Computed values

adsorbate-free Rh (111) facet, surface Rh atom (bonded to 9 Rh, and to Al of the adsorbate; level with the adsorbate-free surface's top heavy atom) beside intact adsorbed AlMe2(OiPr), at a coverage of 1.01/nm² | RPBE ΔSCF on r2SCAN+rVV10 geometries (remark: its lab check passed, but had no case like this; partly dissociated, with a bond stretched by over 18%; at best metastable, as a reacted form is lower) | Rh 3d5/2 core-level binding energy (CLBE, Fermi-level reference, aligned to one measured peak) 306.79 eV | Rh 3d5/2 binding energy shift relative to the substrate peak -0.43 eV